Task: estimate the HSE06 on r2SCAN geometries result for MgZnO2 (Pmc21) with Sb on 12.5% of the Mg sites (2.6×10²¹ cm⁻³) (ordered alloy, periodic array of neutral dopants, at the undoped r2SCAN lattice, site symmetry m, no spin-orbit coupling) (remark: not checked against measurements; the host is distorted throughout the cell; another form is close in energy, and other methods may prefer it).
Answer: doped-to-undoped conduction band velocity ratio at the filling level for one electron per dopant, corrected for supercell band folding 0.57, spectral weight of the unfolded conduction band at the level corresponding to one electron per dopant 65 %, Sb contribution to the conduction band at the energy reached by filling it with one electron per dopant 23 % and conduction-band character from the original atom on the dopant site before substitution, at the one-electron-per-dopant Fermi level 1.1 %

Q: What does LAK on r2SCAN geometries give for MgZnO₂ in space group Pmc2₁ with 3.12% In substitution on the Zn sublattice, 6.6×10²⁰ cm⁻³ (ordered alloy, periodic array of neutral dopants, at the undoped r2SCAN lattice, no spin-orbit coupling) (remark: not checked against measurements)?
A: The band velocity at the Fermi surface normalized to the undoped band's (corrected for the dopant array's band folding) is 0.96, the Bloch character of the unfolded band at the Fermi energy is 83 %, the indium admixture in the band at the Fermi energy is 14 % and the wavefunction weight of the undoped band on the replaced atom at kF is 1.0 %.

Task: estimate the LAK on r2SCAN geometries result for InGaZnO4 (R3m) with F on 1% of the O sites (4.9×10²⁰ cm⁻³) (crystal with Ga and Zn in separate layers, periodic array of neutral dopants, site beside 1 Ga and 3 Zn, at the undoped r2SCAN lattice, site symmetry 3m, no spin-orbit coupling) (remark: not checked against measurements; another form is close in energy, and other methods may prefer it).
Answer: band velocity at the Fermi surface normalized to the undoped band's (corrected for the dopant array's band folding) 1, Bloch character of the unfolded band at the Fermi energy 99 %, fluorine admixture in the band at the Fermi energy 0.2 % and wavefunction weight of the undoped band on the replaced atom at kF 0.4 %

Q: What does HSE06 on r2SCAN geometries give for heavily calcium-doped InP (F-43m, 1.2×10²¹ dopant atoms/cm³ on 6.25% of the indium sites) (periodic array of neutral dopants, at the undoped r2SCAN+rVV10 lattice, no spin-orbit coupling) (remark: not checked against measurements)?
A: The band velocity at the Fermi surface normalized to the undoped band's (corrected for the dopant array's band folding) is 0.77, the Bloch character of the unfolded band at the Fermi energy is 82 %, the calcium admixture in the band at the Fermi energy is 3.1 % and the wavefunction weight of the undoped band on the replaced atom at kF is 1.6 %.

Task: estimate the LAK on r2SCAN geometries result for InP:Mn (F-43m, N_Mn = 6.1×10²⁰ cm⁻³, 3.12% of In sites) (periodic array of neutral dopants, at the undoped r2SCAN+rVV10 lattice, site symmetry -43m, no spin-orbit coupling) (remark: not checked against measurements; the mass is rough, as the band is strongly mixed).
Answer: band velocity at the Fermi surface normalized to the undoped band's (corrected for the dopant array's band folding) 0.92

Q: What does TASK on r2SCAN geometries give for ZnSe:Na (F-43m, N_Na = 3.4×10²⁰ cm⁻³, 1.56% of Zn sites) (periodic array of neutral dopants, at the undoped r2SCAN lattice, no spin-orbit coupling) (remark: not checked against measurements)?
A: The band velocity at the Fermi surface normalized to the undoped band's (corrected for the dopant array's band folding) is 0.85, the Bloch character of the unfolded band at the Fermi energy is 83 %, the sodium admixture in the band at the Fermi energy is 0.1 % and the wavefunction weight of the undoped band on the replaced atom at kF is 0.4 %.

Task: estimate the HSE06 on r2SCAN geometries result for 1.4×10²¹ cm⁻³ C-doped GaAlAs₂ (P-4m2 host, Al-site dopant fraction 12.5%) (ordered alloy, periodic array of neutral dopants, at the undoped r2SCAN lattice, no spin-orbit coupling) (remark: not checked against measurements).
Answer: doped-to-undoped conduction band velocity ratio at the filling level for one electron per dopant, corrected for supercell band folding 0.87, spectral weight of the unfolded conduction band at the level corresponding to one electron per dopant 67 %, C contribution to the conduction band at the energy reached by filling it with one electron per dopant 7.8 % and conduction-band character from the original atom on the dopant site before substitution, at the one-electron-per-dopant Fermi level 1.4 %

Q: What does TASK on r2SCAN geometries give for Cl-doped In₂O₃ (Ia-3, 4.8×10²⁰ cm⁻³, 1.04% of O sites substituted) (periodic array of neutral dopants, at the undoped r2SCAN lattice, no spin-orbit coupling) (remark: not checked against measurements)?
A: The band velocity at the Fermi surface normalized to the undoped band's (corrected for the dopant array's band folding) is 1, the Bloch character of the unfolded band at the Fermi energy is 99 %, the chlorine admixture in the band at the Fermi energy is 0.5 % and the wavefunction weight of the undoped band on the replaced atom at kF is 0.4 %.

Task: estimate the TASK on r2SCAN geometries result for heavily silicon-doped BP (F-43m, 1.3×10²¹ dopant atoms/cm³ on 3.12% of the phosphorus sites) (periodic array of neutral dopants, at the undoped r2SCAN lattice, no spin-orbit coupling) (remark: not checked against measurements).
Answer: band velocity at the Fermi surface normalized to the undoped band's (corrected for the dopant array's band folding) 0.97, Bloch character of the unfolded band at the Fermi energy 91 %, silicon admixture in the band at the Fermi energy 4.1 % and wavefunction weight of the undoped band on the replaced atom at kF 1.8 %

Task: estimate the r²SCAN result for heavily magnesium-doped GaP (F-43m, 1.5×10²¹ dopant atoms/cm³ on 6.25% of the gallium sites) (periodic array of neutral dopants, at the undoped r2SCAN lattice, no spin-orbit coupling) (remark: not checked against measurements).
Answer: band velocity at the Fermi surface normalized to the undoped band's (corrected for the dopant array's band folding) 0.91, Bloch character of the unfolded band at the Fermi energy 84 %, magnesium admixture in the band at the Fermi energy 1.2 % and wavefunction weight of the undoped band on the replaced atom at kF 1.8 %

Task: estimate the HSE06 on r2SCAN geometries result for AlSb (F-43m) with Zn on 3.12% of the Al sites (5.4×10²⁰ cm⁻³) (periodic array of neutral dopants, at the undoped r2SCAN+rVV10 lattice, no spin-orbit coupling) (remark: not checked against measurements).
Answer: band velocity at the Fermi surface normalized to the undoped band's (corrected for the dopant array's band folding) 1.01, Bloch character of the unfolded band at the Fermi energy 93 %, zinc admixture in the band at the Fermi energy 1.7 % and wavefunction weight of the undoped band on the replaced atom at kF 0.4 %

Task: estimate the HSE06 on r2SCAN geometries result for Si3Ge (P-4m2) with Bi on 1.04% of the Si sites (3.8×10²⁰ cm⁻³) (ordered alloy, periodic array of neutral dopants, site beside 2 Si and 2 Ge, at the undoped r2SCAN lattice, site symmetry mm2, no spin-orbit coupling) (remark: not checked against measurements; another form is close in energy, and other methods may prefer it).
Answer: band velocity at the Fermi surface normalized to the undoped band's (corrected for the dopant array's band folding) 0.97, Bloch character of the unfolded band at the Fermi energy 93 %, bismuth admixture in the band at the Fermi energy 3.3 % and wavefunction weight of the undoped band on the replaced atom at kF 0.7 %

Task: estimate the TASK on r2SCAN geometries result for GaAs:Cl (F-43m, N_Cl = 6.9×10²⁰ cm⁻³, 3.12% of As sites) (periodic array of neutral dopants, at the undoped r2SCAN lattice, site symmetry mm2, no spin-orbit coupling) (remark: not checked against measurements).
Answer: doped-to-undoped conduction band velocity ratio at the filling level for one electron per dopant, corrected for supercell band folding 0.86, spectral weight of the unfolded conduction band at the level corresponding to one electron per dopant 66 %, Cl contribution to the conduction band at the energy reached by filling it with one electron per dopant 1.2 % and conduction-band character from the original atom on the dopant site before substitution, at the one-electron-per-dopant Fermi level 1.2 %

Q: What does TASK on r2SCAN geometries give for InAs (F-43m) with N on 6.25% of the As sites (1.1×10²¹ cm⁻³) (periodic array of neutral dopants, at the undoped r2SCAN+rVV10 lattice, no spin-orbit coupling) (remark: not checked against measurements)?
A: The doped-to-undoped conduction band velocity ratio at the filling level for one electron per dopant, corrected for supercell band folding is 1.06, the spectral weight of the unfolded conduction band at the level corresponding to one electron per dopant is 62 %, the N contribution to the conduction band at the energy reached by filling it with one electron per dopant is 8.0 % and the conduction-band character from the original atom on the dopant site before substitution, at the one-electron-per-dopant Fermi level is 3.4 %.

Q: What does HSE06 on r2SCAN geometries give for 3C-SiC (space group F-43m) doped with 1.5×10²¹ cm⁻³ Mg occupying 3.12% of the Si sites (periodic array of neutral dopants, at the undoped r2SCAN lattice, no spin-orbit coupling) (remark: not checked against measurements)?
A: The relative valence-band velocity after folding correction, at a hole filling of one per dopant is 0.89, the retained unfolding weight (valence band, at the level for 1 hole per dopant) is 68 %, the fraction of valence-band states on Mg at the Fermi energy set by one hole per dopant is 1.1 % and the pre-doping valence-band weight on the substituted host atom at the energy reached by one hole per dopant is 0.9 %.

Task: estimate the r²SCAN result for AlP:Cd (F-43m, N_Cd = 7.6×10²⁰ cm⁻³, 3.12% of Al sites) (periodic array of neutral dopants, at the undoped r2SCAN lattice, no spin-orbit coupling) (remark: not checked against measurements; the mass is rough, as the band is strongly mixed).
Answer: band velocity at the Fermi surface normalized to the undoped band's (corrected for the dopant array's band folding) 0.94